With r²SCAN, we obtain for one impact of a neutral 50 eV Ar atom on Br-Si(100)(2×1) with one Si-Br bond on each dimer atom (incident at 75° from the normal, on a line that passes 1.18 Å from Br 2.1 Å above the top and 0.66 Å from Br 2.1 Å above the top, slab at 0 K, at the moment of the greatest force on the projectile) (remark: not checked against measurements; one trajectory, not a mean) a potential energy with respect to the substrate at rest and the projectile at infinite separation of 8.23 eV.